r2SCAN meta-GGA gives Rh self-interstitial diffusion along a grain boundary in CsCl-type RhAl (Σ3 symmetric tilt, plane (112), axis [1-10]) (remark: not checked against measurements) an E_seg relative to the same defect in bulk RhAl (negative = bound) of -2.70 eV.